Computed values

Crystal; Space group; Case; Method; Remark; Result
the gas-phase reaction TiCl3(NHiPr) → TiHCl3 + HN=CMe2; -; -; ωB97M-V//PBE0-D3(BJ); "not checked against measurements; the saddle lies below the separated products"; "enthalpy of activation at 298 K (one step) 167.3 kJ mol⁻¹; Gibbs activation energy of the one-step reaction at 298 K and 1 bar 169 kJ mol⁻¹; Gibbs activation energy of the one-step reaction at 500 K and 1 bar 169 kJ mol⁻¹; Gibbs activation energy of the one-step reaction at 700 K and 1 bar 170 kJ mol⁻¹"
monoclinic HfO2; P21/c; N on O's site, in its lowest form at each charge; DD-r2SCAN; "its two charges lie on unlike sites or axes; not checked against measurements"; "trap level Et − Ev (2+/-) 2.14 eV; pressure coefficient of the (+2/-1) charge transition level with respect to the valence band edge 2 meV/GPa; pressure coefficient of the (+2/-1) transition level relative to the conduction band, as depth below the CBM 6 meV/GPa"
regular silicon-oxygen bond near the interface of amorphous ZrO2 on amorphous SiO2; -; 1.4 Å into the amorphous SiO2 from interface 1, total charge 0, reaction: Si-O + H2 → Si-H + H-O; HISS + transition-state theory with a kT/h prefactor; "one path at one site in one model; not checked against measurements"; "decadic logarithm of the forward rate constant in 1/s, corrected for zero-point energy, at 125 °C -41.1; decadic logarithm of the forward rate constant in 1/s, corrected for zero-point energy, at 400 °C -18.8"
an isolated pair of neutral Nb and Ag atoms; -; lowest electronic state found, relative to the separate atoms; scalar-relativistic r2SCAN; not checked against measurements; "interaction potential at an internuclear distance of 0.3 Å 11306.3 eV; interaction potential at an internuclear distance of 0.35 Å 7768.0 eV; interaction potential at an internuclear distance of 0.4 Å 5383.6 eV; interaction potential at an internuclear distance of 0.45 Å 3806.6 eV; interaction potential at an internuclear distance of 0.5 Å 2783.9 eV; interaction potential at an internuclear distance of 0.6 Å 1594.8 eV"
BN; F-43m; H in an interstitial position, neutral charge state with 1 unpaired electron; r2SCAN + T-matrix and Boltzmann transport; "this method missed its lab check; leaves out scattering by the defect's spin or reorientation"; "defect density required to reduce the lattice thermal conductivity by 10% at 300 K 1.5e+19 cm^-3; defect density required to reduce the lattice thermal conductivity by 50% at 300 K 2.6e+20 cm^-3"
hydroxyl-covered (0001) face of alpha-Al2O3 bearing 15.3 bridged OH groups per square nanometre; -; Hf atom (bonded to 4 O, and to 3 O of the surface) of intact adsorbed Hf(OMe)4, 0.73 nm⁻² coverage; r2SCAN+rVV10; -; "minimum Hf–O bond length 1.99 Å; maximum bond distance r_max(Hf–O) 2.05 Å; closest Hf–O contact distance to the surface 2.38 Å; distance from Hf to the farthest surface O atom bonded to it 2.58 Å; height along the surface normal, measured from the adsorbate-free slab's topmost heavy atom 2.0 Å"
the reaction Ru(C2H5)Cp(CO)2* → RuCp(CO)2* + C2H5* on Ru(10-15); -; -; RPBE//rev-vdW-DF2; -; "activation barrier relative to the adsorbed reactant 0.87 eV; transition-state level on the energy profile, with the gas-phase reactant as zero 0.18 eV"
pristine Co(0001); -; ordered monolayer of the thiol C11H24OS (R-SH → RS* + ½ H2, R = 11-hydroxyundecyl), coverage 5.44 molecules nm⁻², 2 per surface cell; BEEF-vdW on rev-vdW-DF2 geometries; "not checked against measurements; uncertain by about 0.2 μB"; change in the ferromagnetic slab's spin magnetic moment on monolayer formation -0.4 μB per molecule
β-Si3N4; P63/m; substitutional Pd on the Si site, total spin moment of 1 μB in the -3 charge state and 0 μB in the -4 charge state; hybrid DFT (HSE06); "an unsure charge correction; such values missed their lab check"; "relaxation energy in charge state -3, from the equilibrium geometry of charge state -4 1.13 eV; Huang–Rhys S of the final charge state -3 after a vertical transition at the geometry of charge state -4 38; accepting-mode phonon energy ħΩ for charge state -3, along the -3/-4 configuration coordinate 25 meV; relaxation energy in charge state -4, from the equilibrium geometry of charge state -3 1.09 eV; Huang–Rhys S of the final charge state -4 after a vertical transition at the geometry of charge state -3 36; accepting-mode phonon energy ħΩ for charge state -4, along the -3/-4 configuration coordinate 26 meV"
otherwise bare GaN(10-10) surface under +3.0% biaxial strain; -; reaction H* + H* → H2(g) (recombinative desorption) at two bonded surface atoms (Ga-H and N-H), surface cell area 1.40 nm²; ωB97M-V//r2SCAN+rVV10; not checked against measurements; "E_rxn to fully separated products 1.96 eV; ΔEr to the adsorbed product state, prior to desorption 1.80 eV; energy required to desorb the gaseous product 0.16 eV"
gas-phase silylation Nb((CH3)3CN)(N(CH3)2)3 + Si2H6 → Nb((CH3)3CN)(N(CH3)2)2(SiH3) + SiH3N(CH3)2; -; -; ωB97X-D3(BJ); -; "entropy of reaction at 298 K and 1 bar 46.1 J/(mol K); zero-point energy correction to the reaction enthalpy 2.8 kJ mol⁻¹"
shorted metal-ferroelectric-metal structure of Pca2_1 Hf0.5Zr0.5O2(111) with Ru(0001) as top and bottom electrodes; -; 6 cation planes thick, ordered alloy, hcp Ru strained to fit the film, abrupt single-domain model, polarization counted from cubic fluorite, with 1 O removed for each outermost cation at its top interface, polarized away from the top interface; RPBE on r2SCAN+rVV10 geometries; not checked against measurements; top-interface n-type SBH change from its stoichiometric value -0.23 eV
In-Zn-O in the amorphous phase (In:Zn at. ratio 1:3); -; "Zn atom (neighbours O at 1.98, 2.00, 2.03 and 2.06 Å; nearest metal Zn at 2.81 Å; 2.42 Å from the defect) at interstitial H (charge +1; as a hydroxyl; nearest metals Zn at 2.4 Å, Zn at 2.4 Å, Zn at 2.4 Å, In at 2.5 Å and In at 2.7 Å)"; HSE06 on r2SCAN geometries; "such values missed their lab check; a learned potential made the glass"; "⁶⁷Zn quadrupolar coupling constant C_Q 21.3 MHz; EFG asymmetry parameter η 0.02"
Si-doped t-ZrO2 (P42/nmc, 6.25% Si on cation sites); -; coherent with the (111) plane of the polar phase at 0% biaxial strain, in its own most stable orientation, one SQS supercell (Zr30Si2O64); DFT (r2SCAN); not checked against measurements; tr(ε∞)/3 4.94
gas-phase bond cleavage of the SO cation yielding S + O⁺; -; -; ωB97M-V//ωB97X-D3(BJ); "not checked against measurements; unsure, as CCSD(T) disagrees"; dissociation energy at 0 K 8.90 eV
gaseous Ru(OH); -; name: hydroxoruthenium; B2GP-PLYP-D3(BJ)//ωB97X-D3(BJ); "not checked against measurements; a ground state's spin is unsure; not a one-electron transition, so may not be a spectrum's first strong band"; vertical detachment energy of the anion 1.05 eV
the gas-phase dissociative ionization e⁻ + SiCl3(OSiMe3) → SiCl2(OSiMe3)⁺ + Cl + 2 e⁻; -; -; ωB97M-V//ωB97X-D3(BJ); not checked against measurements; minimum energy thermochemically required for the reaction at 0 K 11.76 eV
wet-etch step in which aqueous HF2⁻ breaks the Ge-O bond of the SiGe oxide model Ge(OH)3-OSiH3; -; associative pathway, 3 additional explicit waters, etchant concentration 1 mol/L; ωB97M-V/C-PCM//B3LYP-D4; this method missed its lab check; "Gibbs energy of activation at 25 °C taken as the largest increase from the reactants or any preceding minimum 28.6 kJ mol⁻¹; log10 of the pseudo-first-order Eyring rate constant per bond in s⁻¹ at 25 °C and 1 mol/L etchant 7.8"
pristine Cu(111); -; ordered monolayer of the thiol C12H26S (R-SH → RS* + ½ H2, R = dodecyl); rev-vdW-DF2; "this kind of calculation missed its lab check; without the metal adatoms that real thiolates bind"; surface density that minimises the energy per adsorbed molecule (3.64, 4.55 and 5.21 compared) 3.64 molecules/nm²
substitutional P at the Ni site 2.1 Å below the Al/Ni-terminated NiAl(110) surface; -; -; rev-vdW-DF2; this method missed its lab check on pure metals; "substitution energy of P for Ni (P referenced to gas-phase PH3 minus 3/2 H2, Ni to ferromagnetic bulk Ni) 1.23 eV; segregation energy ΔE_seg referenced to a like site 4.2 Å beneath the surface (negative values favour this site) -0.66 eV"
α-GeTe; R3m; substitutional Mo on the Ge site; DD-RSH-CAM; "spin-orbit coupling matters here, and is left out; a less sure level; may be too deep; less sure for a partly filled d or f shell; this method missed its lab check"; "trap level Et − Ev (+/0) 0.38 eV; donor ionization energy (+/0) 0.17 eV"
4H-SiC; -; O in an interstitial position adjacent to O in an interstitial position, 4H, q = +1, S = 1/2, approx. Cs point group; r2SCAN on HSE06 geometries; this charge is never the stable one; "spin population summed over all C atoms 0.85 electrons; spin population summed over all O atoms 0.07 electrons; spin population summed over all Si atoms 0.07 electrons"
tetragonal (P42/nmc) ZrO2 with Pb on 9.38% of the cation sites and compensating vacancies on 4.69% of the O sites; -; stress-free, one quasi-random Zr29Pb3O61 cell; hybrid DFT (HSE06); "not checked against measurements; the tetragonal cell is distorted, and is tetragonal only on average"; calculated band gap (counting any defect levels) 4.3 eV
fluorine interstitial solute in the (103)[010] symmetric tilt grain boundary of MoSi2 with the C11b structure; -; most stable interstitial segregation site, A = 0.99 nm² per solute atom; DFT (r2SCAN); not checked against measurements; segregation energy relative to an interstitial site in bulk MoSi2 (negative = favourable) -1.62 eV
scission by HF(aq) with CH3COOH(aq) of the Si–N bond in the Si(OH)3-NHSiH3 cluster model of SiN_x; -; 3 more waters included explicitly, 1 mol dm⁻³ etchant with its components already associated, proceeds associatively; LC-ωPBE-D3(BJ)/SMD//B3LYP-D4; "this method missed its lab check; ωB97M-V's Si-N barriers are far below those from measured etch rates"; "Gibbs energy of activation at 25 °C taken as the largest increase from the reactants or any preceding minimum 36.3 kJ mol⁻¹; log₁₀(k_TST/s⁻¹) per bond (25 °C, [preassociated etchant] = 1 M) 6.4"
Hf(OEt)4 adsorbed on α-cristobalite SiO2(101) with 4.9 single silanols per nm²; -; coverage 0.61 per nm², reacted: HfC8H21O4 (with H from the surface, on O); HSE06-D3//r2SCAN+rVV10; "the same calculation in r2SCAN+rVV10 missed its lab check; counts from the monomer, though the vapour can be largely dimers; other products may be lower"; reactive adsorption energy from the gas (negative if exothermic) -2.16 eV
a-InGaZnO4 functionalized with OH at 6.9 groups/nm²; -; "surface In atom (bonded to 4 O, and to C of the adsorbate; 1.3 Å below the adsorbate-free surface's top heavy atom) beside intact adsorbed MgCp2, 0.86 nm⁻² coverage"; r2SCAN ΔSCF on r2SCAN+rVV10 geometries; "its lab check passed, but had no case like this; one small patch, and a learned potential made the glass; the surface is metastable, as it has a lower form; partly dissociated, with a bond stretched by over 18%; a bond of the surface opens"; "In 3d5/2 binding energy shift relative to the substrate peak 0.37 eV; In 3d5/2 initial-state shift vs. the substrate line 0.40 eV; In 3d5/2 XPS shift due to final-state effects, measured from the substrate's own peak -0.03 eV"
gas-phase reaction SiCl3OC(CH3)(CHC(CH3)(O)) → SiCl3OC(CH3)(CHCO) + CH3; -; -; r2SCAN+rVV10//PBE0-D3(BJ); not checked against measurements; 298 K enthalpy of reaction 351.5 kJ mol⁻¹
sixth transition state in the aqueous cleavage of the Si-N bond of Si(NH2)3-N(SiH3)2 (a cluster model of silicon nitride) by H3PO4; -; "3 further explicit waters, etchant at 1 mol/L, associative path; at this point: Si-N breaks"; B3LYP-D4/C-PCM; -; "interatomic distance r(Si-N) for the bond to the departing group 2.592 Å; imaginary frequency (absolute value) 120 1/cm"
SiH2(NEt2)2 adsorbed on Mo(110), with half a layer of O in threefold hollows (2×1); -; coverage 0.55 per nm², reacted: split into SiC8H21N2 (on O) and H (on Mo), 1 Si-H bond opened; vdW-DF2; "not checked against measurements; other products may be lower"; reactive adsorption energy from the gas (negative if exothermic) -1.63 eV
amorphous In-Ga-Zn oxide (In:Ga:Zn = 2:1:2); -; "In atom (neighbours O at 2.07, 2.11, 2.21, 2.27, 2.35 and 2.58 Å; nearest metal Zn at 3.04 Å; 5.05 Å from the defect) at an O vacancy holding one H (charge 0; as H on metal; the missing O was bonded to 1 In, 1 Ga and 1 Zn; nearest metals Ga at 1.8 Å, Zn at 1.9 Å, In at 2.7 Å, Zn at 3.0 Å and Zn at 3.3 Å)"; DFT (r2SCAN); "a learned potential made the glass; it may ionize in a larger cell; this form is never the stable one in HSE06"; "s-projected atomic spin population (PAW sphere) 0.003 electrons; p component of the local spin magnetization in the PAW sphere 0.002 electrons; d spin density integrated over the atom's PAW sphere 0.001 electrons"
m-ZrO2; -; substitutional Ti on the Zr site, charge -2, spin 1, about C1 symmetry, nucleus: O with 3 Zr at 2.12 to 2.18 Å and 1 Ti at 2.35 Å, 2.35 Å from the atom with the most spin; PBEsol on HSE06 geometries; -; "isotropic hyperfine interaction with the oxygen-17 nucleus 1.15 MHz; uniaxial hyperfine constant b of the oxygen-17 nucleus (A∥ = a + 2b) 1.07 MHz; ¹⁷O CQ 0.30 MHz; Voronoi spin population of the atom 0.034 electrons"